At the DFT (PBEsol) level, Cs2Cu2TiSe4 [#132] (at 1.5 gigapascals) (remark: doubtful) shows a hole mass (harmonic mean over directions) of 1.096 m_e.